Computed values

[PET-OMat-S (machine-learned potential)] SnGe2Si3N8 [Pm], +2% uniaxial strain along [010]: volume = 12.3 Å^3/atom